Simulation summary

thallium(I) hexafluorosilicate (P-3m1) was studied in DFT-r2SCAN, where its computed band gap equals 5.63 eV.
neptunium telluride (Np4Te5) (I4/m) was studied in DFT-r2SCAN, where its computed band gap equals 0.00 eV.
mercury tantalum oxide (Hg2Ta2O7) (Fd-3m) was studied in DD-RSH-CAM with spin-orbit coupling, where its computed band gap equals 2.69 eV. Measurements on it find a band gap of 1.8 eV (n-type electrode).
Within DD-r²SCANH with spin-orbit coupling, Hf3GeO8 (P-43m) is found to have a computed band gap of 6.92 eV.